Crystal & Space group & Method & Result \\
\hline
Mg3Ru & Pmmn, #59 & r²SCAN & hyperbolic bandwidth 0.00 eV; average interband contribution to Im(ε) in the 800–2500 nm range 38 \\
Ta4RuC2 & Cmcm, #63 & r²SCAN & Fermi-level density of states 0.44 per eV per atom \\